DFT results

- Co₅B₂P [I4/mcm], (001) face: r2SCAN meta-GGA work function 4.94 eV
- intermetallic Ti₂Ni [Fd3̄m]: r2SCAN meta-GGA (remark: the magnetic order is undecided) largest atomic moment 0.10 μB, magnetisation 0.07 T, size of the spin polarisation at Fermi level 15 %, lead of parallel spins over the best other order 1 meV per magnetic atom
- HfZr4N5 [I4/m]: r2SCAN meta-GGA bulk modulus 267 GPa
- CuAl₃As₂Se₂ [P4̄m2]: phonons at Γ and the response to a field (r2SCAN) static permittivity, as AMSET was given it 9.6, polar phonon's effective energy 43 meV